Computed values

wurtzite ZnO(10-10) bearing 11.9 F per nm² after fluorination, surface O atom (bonded to 4 Zn; 1.7 Å below the adsorbate-free surface's top heavy atom) beside reacted HBr (split into Br (on Zn) and H (on O)), adsorbed at an areal density of 0.75/nm² by r2SCAN+rVV10 (remark: the surface is metastable, as it has a lower form; other products may be lower) => shortest bond length O-Zn 1.90 Å, longest bond length O-Zn 2.15 Å